DFT (r2SCAN) gives HfRhIn (Cmcm, no. 63) a nearest-neighbour Hf–Rh distance of 2.77 angstrom and a shortest In–In bond length of 2.81 angstrom.
DFT (r2SCAN) gives SnTa4Se8 (P63/mmc, no. 194) a nearest-neighbour Ta–Se distance of 2.57 angstrom and a nearest-neighbour Sn–Se distance of 2.96 angstrom.
DFT (r2SCAN) predicts that Cs2Au3Tl (Pmma) has a nearest-neighbour Au–Tl distance of 2.81 angstrom, a shortest Au–Au bond length of 2.84 angstrom and a nearest-neighbour Cs–Au distance of 3.60 angstrom.
DFT (r2SCAN) predicts that V4Rh5Cu (P4/mmm, no. 123) has a nearest-neighbour V–Rh distance of 2.56 angstrom and a nearest-neighbour Rh–Cu distance of 2.64 angstrom.
DFT (r2SCAN) gives Ru4Ga3Sn (P4/mmm, no. 123) a nearest-neighbour Ru–Ga distance of 2.62 angstrom and a nearest-neighbour Ru–Sn distance of 2.67 angstrom.
DFT (r2SCAN) predicts that Ti3MoSn2 (Cmmm, no. 65) has a nearest-neighbour Ti–Sn distance of 2.77 angstrom and a nearest-neighbour Ti–Mo distance of 2.86 angstrom.
DFT (r2SCAN) predicts that K2NaPu3O12 (R-3m, no. 166) has a nearest-neighbour Pu–O distance of 1.79 angstrom, a nearest-neighbour K–O distance of 2.71 angstrom and a nearest-neighbour Na–O distance of 2.84 angstrom.
r2SCAN+U+rVV10 gives FeAl2Br8 (C2/m) a nearest-neighbour Al–Br distance of 2.26 angstrom and a nearest-neighbour Fe–Br distance of 2.64 angstrom.
r2SCAN+U gives FrUI6 (C2) a nearest-neighbour U–I distance of 2.93 angstrom and a nearest-neighbour Fr–I distance of 3.92 angstrom.
DFT (r2SCAN) gives Cs2RbGaF6 (Fm-3m, no. 225) a nearest-neighbour Ga–F distance of 1.90 angstrom, a nearest-neighbour Rb–F distance of 2.67 angstrom and a nearest-neighbour Cs–F distance of 3.26 angstrom.
DFT (r2SCAN) predicts that Mg9Si5 (R-3c, no. 167) has a shortest Si–Si bond length of 2.45 angstrom and a nearest-neighbour Mg–Si distance of 2.66 angstrom.
r2SCAN+rVV10 predicts that CuAl5Po8 (C2, no. 5) has a nearest-neighbour Cu–Po distance of 2.66 angstrom and a nearest-neighbour Al–Po distance of 2.69 angstrom.